DFT results

| formula | system | theory | remark | IS energy vs. isolated neutral passivated site + HCl(g) [eV] | transition-state energy relative to the isolated neutral passivated site and gas-phase HCl [eV] | ΔE of the final state (reference: passivated site alone at q = 0 and free HCl) [eV] | ΔE of reaction, isolated reactants to isolated products [eV] |
|---|---|---|---|---|---|---|---|
| dangling bond of O3≡Si• type near the SiO$_{2}$/Si$_{0.75}$Ge$_{0.25}$(001) interface (Si$_{0.75}$Ge$_{0.25}$ strained to Si) | 3.6 Å into the amorphous SiO2 from interface 2, total charge 0, reaction: Si-H + HCl → Si-Cl + H2 | RPBE | one path at one site in one model; not checked against measurements | 0.48 | 1.94 | 0.08 | -0.56 |
| a Si dangling bond (backed by two C and one N) near the interface of nitrided SiO2 on 4H-SiC(11-20) | 0.6 Å into the 4H-SiC from interface 1, total charge 0, reaction: Si-H + HCl → Si-Cl + H2 | r2SCAN meta-GGA | one path at one site in one model; not checked against measurements | 1.34 | 1.96 | 0.30 | -0.63 |